{"formula": "Si(100)-(2×1), with one H on each dimer atom", "case": "band of the Si-Cl stretch of Cl bonded to Si (mixed with the Si-Si stretch of Si bonded to three Cl and Si; one mode per cell) at the reacting site after the step Si-H* + SiCl4 → Si-SiCl3* + HCl, 1.2 nm² cell", "xc": "r2SCAN+rVV10", "remark": "the product may have lower forms", "mean length of the stretching bonds [Å]": 2.052, "Cartesian force constant between the bond's two atoms (along the bond) [eV/Å²]": 14.2, "share of the named motion in the band [%]": 50}
{"formula": "amorphous SiO2 with 4.1 OH/nm²", "case": "band of the symmetric Si-Cl stretch of Cl bonded to Si (mixed with the skeletal bend at SiH bonded to two Cl and O; one mode per cell) at the reacting site before the step O-SiHCl2* + H2O → O-SiHCl(OH)* + HCl (earlier: SiHCl3 binds at O-H and loses Cl as HCl), cell area 1.5 nm²", "xc": "PBEsol", "remark": "one small patch, and a learned potential made the glass", "mean length of the stretching bonds [Å]": 2.059}